r2SCAN predicts that the YCu2–O-terminated diamond(110) interface has an interfacial energy γ of -1.81 J m-2.
r2SCAN gives the yttrium antimonide–AlGaN2(0001) interface an interfacial energy γ of 0.83 J m-2.
r2SCAN predicts that the HfW2–gallium arsenide (110) interface has an interfacial energy γ of 0.70 J m-2.
r2SCAN gives the YGa2–silicon(111) interface an interfacial energy γ of 0.40 J m-2.
r2SCAN gives the HfIr3–6H-SiC(0001) interface an interfacial energy γ of 1.28 J m-2.
r2SCAN gives the ZrW2–aluminum nitride (0001) interface an interfacial energy γ of 1.78 J m-2.
r2SCAN gives VIr on Ge(001) an interfacial energy γ of 1.13 J m-2.
r2SCAN predicts that the Nb2Se3–3C-SiC(001) interface has an interfacial energy γ of 3.20 J m-2.